DFT results

vdW-DF2 gives As4BiLa5 [No. 166] a density of states within about 0.4 eV of the Fermi energy of 0.203 states/eV per atom.

hybrid DFT (HSE06) gives neutral antisite vanadium on the tantalum sublattice in vanadium niobium tantalum carbide V2NbTa2C5 [No. 166] (simulation box of 40 atoms) (remark: doubtful: the cells may differ in a second way, such as a distortion that only some of them made, so their differences needn't come from the stated change) a density of states within about 0.4 eV of the Fermi energy of 0.308 states/eV per atom.

r2SCAN+SOC gives the Ca-Ag compound CaAg2 [No. 74] a density of states within about 0.4 eV of the Fermi energy of 0.393 states/eV per atom.

DFT (r2SCAN) gives MoS2Se2Ta [No. 156] a density of states within about 0.4 eV of the Fermi energy of 0.338 states/eV per atom.

DFT (r2SCAN) gives neutral interstitial silver (Ag(i)) in rhenium silver fluoride ReAgF6 [No. 148] (simulation box of 32 atoms) a density of states within about 0.4 eV of the Fermi energy of 0.390 states/eV per atom, an electron spin polarization in an energy window around EF of 99.98 %, a total magnetization of the cell of 9 μ_B and a largest local spin magnetic moment μ_spin of 2.010 μ_B.

rVV10+SOC predicts that tantalum-site gadolinium (Gd(Ta)) in 2H-tantalum diselenide [No. 194] (substituted fraction x = 1/8) has a density of states within about 0.4 eV of the Fermi energy of 0.553 states/eV per atom, a total magnetization of the cell of 7.004 μ_B, a largest local spin magnetic moment μ_spin of 6.725 μ_B and a maximum absolute local orbital moment of 0.027 μ_B.

vdW-DF2 predicts that a neutral zirconium-site vacancy (V(Zr)) in zirconium tantalum tungsten carbide ZrTa2WC4 [No. 119] (simulation box of 32 atoms) has a density of states within about 0.4 eV of the Fermi energy of 0.272 states/eV per atom.

DFT-PBEsol predicts that a neutral platinum-site vacancy (v(Pt)) (site 2 of 4) in Sc-V-Pt compound Sc2VPt9 [No. 123] (simulation box of 24 atoms) has a density of states within about 0.4 eV of the Fermi energy of 0.604 states/eV per atom and an electron spin polarization in an energy window around EF of 21.47 %.

TASK predicts that boron-site oxygen (O(B)) in tetragonal dichromium boride (25% O-doped) has a density of states within about 0.4 eV of the Fermi energy of 0.792 states/eV per atom.

revTPSS predicts that silicon-site arsenic (As(Si)) in palladium silicide (Pd2Si) [No. 225] (substituted fraction x = 1/8) has a density of states within about 0.4 eV of the Fermi energy of 0.511 states/eV per atom.

MS-PBEl gives palladium-site hafnium (Hf(Pd)) in B2 AlPd [No. 221] (substituted fraction x = 1/16) a density of states within about 0.4 eV of the Fermi energy of 0.423 states/eV per atom.

r2SCAN-L gives carbon-site boron (B(C)) in magnesium rhodium carbide Mg2Rh6C [No. 225] (substituted fraction x = 1/4) a density of states within about 0.4 eV of the Fermi energy of 0.778 states/eV per atom.

DFT (r2SCAN) gives phosphorus-site sulfur (S(P)) in barium phosphide Ba2P [No. 64] (substituted fraction x = 1/8) a density of states within about 0.4 eV of the Fermi energy of 0.593 states/eV per atom.

DFT-PBEsol predicts that the indium copper antimonide InCuSb [No. 216] (remark: doubtful) has a density of states within about 0.4 eV of the Fermi energy of 0.474 states/eV per atom.

DFT (r2SCAN) gives neutral antisite nitrogen on the carbon sublattice (N(C)) in C2N2TaZr3 [No. 166] (simulation box of 32 atoms) a density of states within about 0.4 eV of the Fermi energy of 0.290 states/eV per atom.

DFT (LDA) gives ordered Sn0.2Ge0.8 [No. 8] a density of states within about 0.4 eV of the Fermi energy of 0.069 states/eV per atom.

rev-vdW-DF2 predicts that ordered W0.5Mo0.5Se0.5Te1.5 [No. 6] has a density of states within about 0.4 eV of the Fermi energy of 0.318 states/eV per atom.

DFT-PBEsol gives the strontium ruthenium lead oxide SrRuPb2O6 [No. 14] a density of states within about 0.4 eV of the Fermi energy of 0.374 states/eV per atom, an electron spin polarization in an energy window around EF of 12.32 % and a largest local spin magnetic moment μ_spin of 1.174 μ_B.

DFT (r2SCAN) predicts that neutral antisite zirconium on the hafnium sublattice (Zr(Hf)) (next to 4 C and 2 N) in C3Hf5N3Zr [No. 38] (simulation box of 24 atoms) has a density of states within about 0.4 eV of the Fermi energy of 0.211 states/eV per atom.

hybrid DFT (HSE06) gives aluminum-site tin (Sn(Al)) (site 1 of 3) in Hf-Co-Al compound Hf2CoAl8 [No. 65] (substituted fraction x = 1/24) a density of states within about 0.4 eV of the Fermi energy of 0.298 states/eV per atom.

DFT (LDA) predicts that ordered HfZrMo0.75W0.25Ir [No. 215] has a density of states within about 0.4 eV of the Fermi energy of 0.722 states/eV per atom and an excess enthalpy over a mechanical mixture of F-43m HfZrMoIr and F-43m HfZrWIr of 0.052 meV/atom.

DFT (LDA) gives Pb substituting for Al (site 2 of 3) in Ti4MoAl3 [P4/mmm] (1 in 12) a density of states within about 0.4 eV of the Fermi energy of 0.831 states/eV per atom.

HSE12s gives selenium-site phosphorus (P(Se)) (site 4 of 4) in molybdenum rhenium selenide Mo3ReSe8 [No. 44] (substituted fraction x = 1/16) a density of states within about 0.4 eV of the Fermi energy of 0.134 states/eV per atom.

WC predicts that the zirconium iron copper phosphide Zr3Fe2Cu2P4 [No. 164] has a density of states within about 0.4 eV of the Fermi energy of 0.496 states/eV per atom.

DFT (r2SCAN) predicts that indium-site platinum (Pt(In)) (site 1 of 2) in indium tin antimonide InSnSb [No. 160] (substituted fraction x = 1/8) has a density of states within about 0.4 eV of the Fermi energy of 0.375 states/eV per atom.

HSE12s predicts that AsCu3S4 [No. 215] (remark: doubtful: the average over energy may be far from the value at the Fermi level itself, and can even change the other way) has a density of states within about 0.4 eV of the Fermi energy of 0.073 states/eV per atom.

MS0 gives the lanthanum indium nitride La9In3N2 [No. 164] a density of states within about 0.4 eV of the Fermi energy of 0.803 states/eV per atom.

r2SCAN+D3(BJ)-ATM gives the Ag-Cu-In compound Ag4CuIn3 [No. 156] a density of states within about 0.4 eV of the Fermi energy of 0.279 states/eV per atom.

hybrid DFT (HSE06) predicts that a neutral niobium-site vacancy (V(Nb)) in Nb-Pd-Zn compound Nb2Pd9Zn [No. 123] (simulation box of 24 atoms) has a density of states within about 0.4 eV of the Fermi energy of 0.456 states/eV per atom.

DFT-PBEsol gives neutral antisite silicon on the indium sublattice (Si(In)) in calcium copper indium silicide Ca3CuIn3Si2 [No. 157] (simulation box of 27 atoms) a density of states within about 0.4 eV of the Fermi energy of 0.303 states/eV per atom.

DFT (r2SCAN) predicts that a neutral gallium-site vacancy (v(Ga)) (13-fold site) in Hf-V-Ga compound HfV6Ga6 [No. 71] (simulation box of 26 atoms) has a density of states within about 0.4 eV of the Fermi energy of 0.824 states/eV per atom.

HSEsol gives neutral antisite copper on the indium sublattice (Cu(In)) (10-fold site) in Cu-In compound CuIn2 [No. 142] (simulation box of 24 atoms) a density of states within about 0.4 eV of the Fermi energy of 0.269 states/eV per atom.